DFT results

crystal	case	theory	remark	result
glassy Si₂N₂O	reaction Si-O + HBr → Si-Br + H-O of one molecule with one Si-O bond, single site chosen for a low-energy TS and product: bond length 1.63 Å, Si under attack bound to 3 O and 1 N, departing O bound to 2 Si with a bond angle of 120°	transition-state theory on r2SCAN+rVV10	not checked against measurements; a learned potential made the glass; rough, as the saddle's unstable mode wasn't resolved; the attacked bond doesn't fully break; no tunnelling or back reaction	log₁₀(k_0/s⁻¹) at 25 °C, with the zero-point term absorbed into the prefactor k_0 12.2; log10 of the first-order rate constant in s⁻¹ at 400 °C for a molecule adjacent to the bond 10.3; log10 of the number of reactions per bond per second at 400 °C when equilibrated with the gas at 1 bar 0.6; log₁₀(k_0/s⁻¹) at 400 °C, with the zero-point term absorbed into the prefactor k_0 12.0; log10 of the first-order rate constant in s⁻¹ at 900 °C for a molecule adjacent to the bond 11.0; log10 of the number of reactions per bond per second at 900 °C when equilibrated with the gas at 1 bar 2.4
amorphous Si4O5N2	reaction Si-O + H2O → Si-OH + H-O of one molecule with one Si-O bond, at one 1.67 Å bond picked for a low product, with the attacked Si bonded to 3 O and 1 N, and the leaving O to 2 Si at an angle of 91° to the bond	transition-state theory on r2SCAN+rVV10	not checked against measurements; a learned potential made the glass; the highest of 3 saddles; rough, as the saddle's unstable mode wasn't resolved; no tunnelling or back reaction	log₁₀(k_0/s⁻¹) at 900 °C, with the zero-point term absorbed into the prefactor k_0 11.5
carbon-doped oxide (SiCOH) with two CH3 for every three Si (amorphous Si₂₇C₁₈O₄₅H₅₄ model)	reaction Si-O + H2S → Si-SH + H-O of one molecule with one Si-O bond, single typical site: bond length 1.62 Å, Si under attack with 4 O neighbors, departing O with 2 Si neighbors and a bond angle of 139°	transition-state theory on r2SCAN+rVV10	not checked against measurements; the glass is a bond-switching model; rough, as the saddle's unstable mode wasn't resolved; no tunnelling or back reaction	log₁₀(k_0/s⁻¹) at 900 °C, with the zero-point term absorbed into the prefactor k_0 11.0
hydrogenated amorphous silicon carbide (SiC:H) with 42% H (modelled as Si40C44H60)	reaction Si-C + NH3 → Si-NH2 + H-C of one molecule with one Si-C bond, at one 1.88 Å bond picked as typical, with the attacked Si bonded to 4 C, and the leaving C to 2 H and 2 Si at angles of 107°, 108° and 111° to the bond	transition-state theory on r2SCAN+rVV10	not checked against measurements; the glass is a bond-switching model; no tunnelling or back reaction	log₁₀(k_0/s⁻¹) at 25 °C, with the zero-point term absorbed into the prefactor k_0 10.9; log10 of the first-order rate constant in s⁻¹ at 400 °C for a molecule adjacent to the bond -17.9; log10 of the number of reactions per bond per second at 400 °C when equilibrated with the gas at 1 bar -21.5; log₁₀(k_0/s⁻¹) at 400 °C, with the zero-point term absorbed into the prefactor k_0 11.0; log10 of the first-order rate constant in s⁻¹ at 900 °C for a molecule adjacent to the bond -5.6; log10 of the number of reactions per bond per second at 900 °C when equilibrated with the gas at 1 bar -9.9
P2O5-SiO2 glass with an atomic ratio Si:P of 8:1 (model composition Si₃₂P₄O₇₄)	reaction Si-O + HF → Si-F + H-O of one molecule with one Si-O bond, single typical site: bond length 1.62 Å, Si under attack with 4 O neighbors, departing O with 2 Si neighbors and a bond angle of 148°	transition-state theory on r2SCAN+rVV10	not checked against measurements; the glass is a bond-switching model; no tunnelling or back reaction	log₁₀(k_0/s⁻¹) at 900 °C, with the zero-point term absorbed into the prefactor k_0 12.6
silicon-rich hydrogenated amorphous silicon nitride (SiN:H) with 13% H (modelled as Si52N56H16)	reaction Si-H + H2O → Si-OH + H2 of one molecule with one Si-H bond, at one 1.49 Å bond picked as typical, with the attacked Si bonded to 1 H, 1 N and 2 Si, and the leaving H to 1 Si	transition-state theory on r2SCAN+rVV10	not checked against measurements; the glass is a bond-switching model; no tunnelling or back reaction	log₁₀(k_0/s⁻¹) at 900 °C, with the zero-point term absorbed into the prefactor k_0 11.9
methyl-terminated OSG (SiCOH) with Me/Si = 1.0 (Si₂₂C₂₂O₃₃H₆₆ cell)	reaction Si-O + H2O → Si-OH + H-O of one molecule with one Si-O bond, attack at the Si of one SiO3C1 unit, 1.62 Å bond picked for low saddle-point energy, leaving O shared by 2 Si with a bridging angle of 152°	transition-state theory on r2SCAN+rVV10	not checked against measurements; the glass is a bond-switching model; no tunnelling or back reaction	log₁₀(k_0/s⁻¹) at 900 °C, with the zero-point term absorbed into the prefactor k_0 12.5
amorphous SiCN:H with a hydrogen content of 39 at.% (simulation cell Si₃₆N₂₂C₂₈H₅₄)	reaction Si-C + CH3OH → Si-OCH3 + H-C of one molecule with one Si-C bond, attack on Si bonded to 1 N and 3 C, cleaving one 1.96 Å bond to C that carries 1 H and 3 Si, at 102°, 111° and 121° to that bond, site chosen for low TS energy	transition-state theory on r2SCAN+rVV10	not checked against measurements; the glass is a bond-switching model; no tunnelling or back reaction	log₁₀(k_0/s⁻¹) at 900 °C, with the zero-point term absorbed into the prefactor k_0 11.8
methylated silica glass (SiCOH) with three Si atoms per methyl group (simulation cell Si₃₀C₁₀O₅₅H₃₀)	reaction Si-O + HCl → Si-Cl + H-O of one molecule with one Si-O bond, attack on the Si of an SiO4 unit at one 1.62 Å bond chosen for a low saddle point, leaving O shared by 2 Si with a bridging angle of 122°	transition-state theory on r2SCAN+rVV10	not checked against measurements; the glass is a bond-switching model; no tunnelling or back reaction	log₁₀(k_0/s⁻¹) at 900 °C, with the zero-point term absorbed into the prefactor k_0 11.5
amorphous SiOCN with 11 at.% H (Si₄₀O₄₀N₁₈C₁₀H₁₄ model)	reaction Si-N + HF → Si-F + H-N of one molecule with one Si-N bond, one representative 1.72 Å bond, attacked Si coordinated by 2 O and 2 N, leaving N by 3 Si at 122° and 127° to that bond	transition-state theory on r2SCAN+rVV10	not checked against measurements; the glass is a bond-switching model; the attacked bond doesn't fully break; no tunnelling or back reaction	log₁₀(k_0/s⁻¹) at 900 °C, with the zero-point term absorbed into the prefactor k_0 12.6
amorphous Si₃₀B₈O₇₂ (borosilicate glass, 4 B : 15 Si)	reaction Si-O + HF → Si-F + H-O of one molecule with one Si-O bond, attack on the Si of an SiO4 unit at one 1.62 Å bond chosen for a low saddle point, leaving O shared by 2 Si with a bridging angle of 130°	transition-state theory on r2SCAN+rVV10	not checked against measurements; the glass is a bond-switching model; the attacked bond doesn't fully break; no tunnelling or back reaction	log₁₀(k_0/s⁻¹) at 25 °C, with the zero-point term absorbed into the prefactor k_0 13.5; log10 of the first-order rate constant in s⁻¹ at 400 °C for a molecule adjacent to the bond 4.7; log10 of the number of reactions per bond per second at 400 °C when equilibrated with the gas at 1 bar 1.2; log₁₀(k_0/s⁻¹) at 400 °C, with the zero-point term absorbed into the prefactor k_0 12.8; log10 of the first-order rate constant in s⁻¹ at 900 °C for a molecule adjacent to the bond 7.9; log10 of the number of reactions per bond per second at 900 °C when equilibrated with the gas at 1 bar 3.0
amorphous SiBCN with 8 at.% H (Si₂₈B₂₄N₅₄C₈H₁₀ model)	reaction Si-C + H2O → Si-OH + H-C of one molecule with one Si-C bond, a single typical 1.9 Å bond between the attacked Si (bound to 2 N, 2 C) and the leaving C (bound to 2 B, 2 Si, angles to the bond 95°, 115°, 130°)	transition-state theory on r2SCAN+rVV10	not checked against measurements; the glass is a bond-switching model; other bonds change too; the attacked bond doesn't fully break; no tunnelling or back reaction	log₁₀(k_0/s⁻¹) at 25 °C, with the zero-point term absorbed into the prefactor k_0 14.1; log₁₀(k_0/s⁻¹) at 400 °C, with the zero-point term absorbed into the prefactor k_0 12.9; log₁₀(k_0/s⁻¹) at 900 °C, with the zero-point term absorbed into the prefactor k_0 12.6
amorphous Sc2O3	reaction Sc-O + H2O → Sc-OH + H-O of one molecule with one Sc-O bond, at one 2.31 Å bond picked as typical, with the attacked Sc bonded to 7 O, and the leaving O to 4 Sc at angles of 90°, 100° and 132° to the bond	transition-state theory on r2SCAN+rVV10	not checked against measurements; a learned potential made the glass; other bonds change too; includes the molecule's move from another atom, where it may react more easily; rough, as the saddle's unstable mode wasn't resolved; a higher saddle may lie on the way; no tunnelling or back reaction	log₁₀(k_0/s⁻¹) at 25 °C, with the zero-point term absorbed into the prefactor k_0 12.1; log₁₀(k_0/s⁻¹) at 400 °C, with the zero-point term absorbed into the prefactor k_0 12.5; log₁₀(k_0/s⁻¹) at 900 °C, with the zero-point term absorbed into the prefactor k_0 12.6
amorphous Si₂₈B₆P₄O₇₅ (BPSG, 3 B : 2 P : 14 Si)	reaction B-O + H2O → B-OH + H-O of one molecule with one B-O bond, attack on B with 3 O ligands, at one bond of length 1.36 Å selected for a low TS, leaving O attached to 1 B and 1 Si at 160° relative to the bond	transition-state theory on r2SCAN+rVV10	not checked against measurements; the glass is a bond-switching model; no tunnelling or back reaction	log₁₀(k_0/s⁻¹) at 25 °C, with the zero-point term absorbed into the prefactor k_0 14.5; log10 of the first-order rate constant in s⁻¹ at 400 °C for a molecule adjacent to the bond 7.5; log10 of the number of reactions per bond per second at 400 °C when equilibrated with the gas at 1 bar 2.7; log₁₀(k_0/s⁻¹) at 400 °C, with the zero-point term absorbed into the prefactor k_0 13.6; log10 of the first-order rate constant in s⁻¹ at 900 °C for a molecule adjacent to the bond 9.8; log10 of the number of reactions per bond per second at 900 °C when equilibrated with the gas at 1 bar 3.5
organosilicate glass (SiCOH) with CH2 as a quarter of its bridges (modelled as Si32C16O48H32)	reaction Si-C + HCl → Si-Cl + H-C of one molecule with one Si-C bond, at one 1.84 Å bond picked as typical, with the attacked Si bonded to 3 O and 1 C, and the leaving C to 2 H and 2 Si at angles of 105°, 106° and 132° to the bond	transition-state theory on r2SCAN+rVV10	not checked against measurements; the glass is a bond-switching model; no tunnelling or back reaction	log₁₀(k_0/s⁻¹) at 25 °C, with the zero-point term absorbed into the prefactor k_0 10.7; log10 of the first-order rate constant in s⁻¹ at 400 °C for a molecule adjacent to the bond -3.9; log10 of the number of reactions per bond per second at 400 °C when equilibrated with the gas at 1 bar -7.7; log₁₀(k_0/s⁻¹) at 400 °C, with the zero-point term absorbed into the prefactor k_0 11.2; log10 of the first-order rate constant in s⁻¹ at 900 °C for a molecule adjacent to the bond 2.6; log10 of the number of reactions per bond per second at 900 °C when equilibrated with the gas at 1 bar -1.9
amorphous SiO2 of ordinary density, built by bond switching	reaction Si-O + NH3 → Si-NH2 + H-O of one molecule with one Si-O bond, at one 1.61 Å bond picked as typical, with the attacked Si bonded to 4 O, and the leaving O to 2 Si at an angle of 132° to the bond	transition-state theory on r2SCAN+rVV10	not checked against measurements; the glass is a bond-switching model; the attacked bond doesn't fully break; no tunnelling or back reaction	log₁₀(k_0/s⁻¹) at 900 °C, with the zero-point term absorbed into the prefactor k_0 10.9
hydrogenated amorphous silicon nitride (SiN:H) with 20% H (modelled as Si44N62H26)	reaction Si-H + HBr → Si-Br + H2 of one molecule with one Si-H bond, at one 1.48 Å bond picked for a low transition state, with the attacked Si bonded to H at 1.48, N at 1.74, N at 1.75 and N at 1.78 Å, and the leaving H to 1 Si	transition-state theory on r2SCAN+rVV10	not checked against measurements; the glass is a bond-switching model; no tunnelling or back reaction	log₁₀(k_0/s⁻¹) at 900 °C, with the zero-point term absorbed into the prefactor k_0 12.6
glassy Zr₂Al₂O₇	reaction Al-O + NH3 → Al-NH2 + H-O of one molecule with one Al-O bond, scission of one typical 1.85 Å bond, first shell of attacked Al: 6 O, of departing O: 2 Al + 1 Zr, O-centered angles involving this bond 111° and 114°	transition-state theory on r2SCAN+rVV10	not checked against measurements; a learned potential made the glass; other bonds change too; the attacked bond doesn't fully break; no tunnelling or back reaction	log₁₀(k_0/s⁻¹) at 25 °C, with the zero-point term absorbed into the prefactor k_0 14.1; log₁₀(k_0/s⁻¹) at 400 °C, with the zero-point term absorbed into the prefactor k_0 13.6; log₁₀(k_0/s⁻¹) at 900 °C, with the zero-point term absorbed into the prefactor k_0 13.5
Si₄₄O₆₆ model of amorphous SiOₓ with x = 1.5	reaction Si-O + H2O → Si-OH + H-O of one molecule with one Si-O bond, single typical site: bond length 1.63 Å, Si under attack with 4 O neighbors, departing O with 2 Si neighbors and a bond angle of 156°	transition-state theory on r2SCAN+rVV10	not checked against measurements; the glass is a bond-switching model; no tunnelling or back reaction	log₁₀(k_0/s⁻¹) at 900 °C, with the zero-point term absorbed into the prefactor k_0 11.6
glassy CaMgSi₂O₆	reaction Si-O + H2O → Si-OH + H-O of one molecule with one Si-O bond, scission of one typical 1.68 Å bond, first shell of attacked Si: 4 O, of departing O: 2 Si + 1 Ca, O-centered angles involving this bond 89° and 124°	transition-state theory on r2SCAN+rVV10	not checked against measurements; a learned potential made the glass; other bonds change too; includes the molecule's move from another atom, where it may react more easily; no tunnelling or back reaction	log₁₀(k_0/s⁻¹) at 25 °C, with the zero-point term absorbed into the prefactor k_0 14.9; log₁₀(k_0/s⁻¹) at 400 °C, with the zero-point term absorbed into the prefactor k_0 14.1; log₁₀(k_0/s⁻¹) at 900 °C, with the zero-point term absorbed into the prefactor k_0 13.8
amorphous HfSiO4	reaction Si-O + H2O → Si-OH + H-O of one molecule with one Si-O bond, at one 1.62 Å bond picked as typical, with the attacked Si bonded to 4 O, and the leaving O to 2 Si at an angle of 133° to the bond	transition-state theory on r2SCAN+rVV10	not checked against measurements; a learned potential made the glass; no tunnelling or back reaction	log₁₀(k_0/s⁻¹) at 25 °C, with the zero-point term absorbed into the prefactor k_0 13.1; log₁₀(k_0/s⁻¹) at 400 °C, with the zero-point term absorbed into the prefactor k_0 12.2; log₁₀(k_0/s⁻¹) at 900 °C, with the zero-point term absorbed into the prefactor k_0 11.9
Si₄₂C₁₀O₆₄ model of amorphous silicon oxycarbide containing 9 at.% carbon and no hydrogen	reaction Si-O + H2O → Si-OH + H-O of one molecule with one Si-O bond, single typical site: bond length 1.61 Å, Si under attack with 4 O neighbors, departing O with 2 Si neighbors and a bond angle of 129°	transition-state theory on r2SCAN+rVV10	not checked against measurements; the glass is a bond-switching model; the attacked bond doesn't fully break; no tunnelling or back reaction	log₁₀(k_0/s⁻¹) at 900 °C, with the zero-point term absorbed into the prefactor k_0 11.4